Cs2LiSbI5Br (Pm); DFT (PBE); mass density: 4.020 g/cm^3; average distance from each atom to its closest neighbor: 3.090 Å; lattice constant a: 5.905 Å; b lattice parameter: 12.94 Å; cell parameter along the c axis: 5.993 Å; β angle of the conventional unit cell: 90.17 °
TaTi (Pm-3m); DFT (PBE); mass density: 10.83 g/cm^3; average distance from each atom to its closest neighbor: 2.835 Å; mean bond length at the Ta site for 8-fold coordination: 2.835 Å; mean bond length at the Ti site for 8-fold coordination: 2.835 Å
AlBP2 (P-4m2); DFT (PBE); mass density: 2.585 g/cm^3; average distance from each atom to its closest neighbor: 2.126 Å; mean bond length at the Al site for 4-fold coordination: 2.324 Å; mean bond length at the B site for 4-fold coordination: 2.060 Å
ordered Al0.25In0.75Sb (Pm-3m); DFT (PBEsol); mass density: 6.729 g/cm^3; average distance from each atom to its closest neighbor: 2.981 Å; lattice constant a: 5.961 Å; mean bond length at the In site for 6-fold coordination: 2.981 Å; mean bond length at the Al site for 6-fold coordination: 2.981 Å
SiC3O8 (C2); DFT (PBEsol); mass density: 3.079 g/cm^3; average distance from each atom to its closest neighbor: 1.390 Å; lattice constant a: 5.929 Å; b lattice parameter: 5.904 Å; cell parameter along the c axis: 5.921 Å; β angle of the conventional unit cell: 90.32 °
HfTi2VO8 (Cm); DFT (PBE); mass density: 4.893 g/cm^3; average distance from each atom to its closest neighbor: 1.862 Å; lattice constant a: 12.57 Å; b lattice parameter: 3.829 Å; cell parameter along the c axis: 6.674 Å; β angle of the conventional unit cell: 106.8 °
Sc2GaAlN4 (scandium gallium aluminum nitride) (Pm); DFT (PBE); mass density: 3.963 g/cm^3; average distance from each atom to its closest neighbor: 1.974 Å; lattice constant a: 5.122 Å; b lattice parameter: 3.344 Å; cell parameter along the c axis: 5.936 Å; β angle of the conventional unit cell: 90.19 °
Mg4In8SbAs3 (Cm); DFT (PBEsol); mass density: 5.716 g/cm^3; average distance from each atom to its closest neighbor: 2.767 Å; lattice constant a: 11.61 Å; b lattice parameter: 7.874 Å; cell parameter along the c axis: 9.194 Å; β angle of the conventional unit cell: 109.6 °